- WSSe (Cm), sheet, 1 layer: optB88-vdW (remark: doubtful: it includes the strain energy of another functional's geometry) formation energy -0.66 eV/atom